Computed values

PtPd2Au [P4/mmm, #123], under biaxial strain of +2% in the (001) plane by HSE06 (remark: doubtful) → strain-induced change in total energy 4.806 meV atom⁻¹
Sc4IrNi2Zn [R-3m, #166], ε_[1-100] = -1.5%, uniaxial by MACE-MPA-0 (machine-learned potential) → strain-induced change in total energy 1.523 meV atom⁻¹, σ_uniaxial (tensile > 0) -1.942 GPa
In3AlP3As [Cm, #8], under biaxial strain of +1.2% in the (010) plane by CHGNet 0.3.0+D3(BJ) (machine-learned potential) → strain-induced change in total energy 0.800 meV atom⁻¹, average of the two in-plane principal stresses (tension taken as positive) 0.436 GPa
scheelite-type BaWO4, ε_[001] = -1.2%, uniaxial by r2SCAN → strain-induced change in total energy 0.573 meV atom⁻¹, σ_uniaxial (tensile > 0) -0.726 GPa
AuBe5-type UNi5, under biaxial strain of +1% in the (001) plane by PBEsol → strain-induced change in total energy 2.149 meV atom⁻¹, average of the two in-plane principal stresses (tension taken as positive) 2.771 GPa
Pd2B [Pnnm, #58], ε_[010] = -0.8%, uniaxial by PET-OMat-S (machine-learned potential) → strain-induced change in total energy 0.223 meV atom⁻¹, σ_uniaxial (tensile > 0) -0.702 GPa
RhSn2 [I4/mcm, #140], +2% biaxial strain in (110), no Poisson relaxation by r2SCAN (remark: doubtful) → strain-induced change in total energy 12.16 meV atom⁻¹
ordered TiCl1.5Br1.5 [Amm2, #38], +3% biaxial strain in (010), no Poisson relaxation by rev-vdW-DF2 → strain-induced change in total energy 6.010 meV atom⁻¹, average of the two in-plane principal stresses (tension taken as positive) 1.489 GPa
NbAs [I41md, #109], shear strain of +2.25% between the [100] and [001] directions by HSE06 → strain-induced change in total energy 2.084 meV atom⁻¹, stress in shear 1.953 GPa
ordered Mg1.75Cd0.25Si [P-43m, #215], shear strain of +1.5% between the [110] and [001] directions by PBEsol → strain-induced change in total energy 0.585 meV atom⁻¹, stress in shear 0.616 GPa
anhydrous phase B (Mg14Si5O24), under biaxial strain of -1% in the (001) plane by PET-MAD-S 1.6+D3(BJ) (machine-learned potential) → strain-induced change in total energy 2.168 meV atom⁻¹, average of the two in-plane principal stresses (tension taken as positive) -3.667 GPa
ordered WSe1.25Te0.75 [P3m1, #156], under biaxial strain of +1% in the (0001) plane by rev-vdW-DF2 → strain-induced change in total energy 2.225 meV atom⁻¹, average of the two in-plane principal stresses (tension taken as positive) 1.790 GPa
GeSb2Te4 [R3m, #160], ε_[11-20] = +1.2%, uniaxial by rev-vdW-DF2 → strain-induced change in total energy 0.733 meV atom⁻¹, σ_uniaxial (tensile > 0) 0.626 GPa
Fe3B [Pnma, #62], under biaxial strain of +2% in the (010) plane by r2SCAN (remark: doubtful) → strain-induced change in total energy 7.983 meV atom⁻¹, average of the two in-plane principal stresses (tension taken as positive) 6.286 GPa
Si2CN4 [Aea2, #41], under biaxial strain of -1.5% in the (010) plane by r2SCAN → strain-induced change in total energy 3.476 meV atom⁻¹, average of the two in-plane principal stresses (tension taken as positive) -2.843 GPa
CaSc2Pt3 [P4/mmm, #123], ε_[001] = -3%, uniaxial by MACE-MPA-0 (machine-learned potential) → strain-induced change in total energy 5.369 meV atom⁻¹, σ_uniaxial (tensile > 0) -2.838 GPa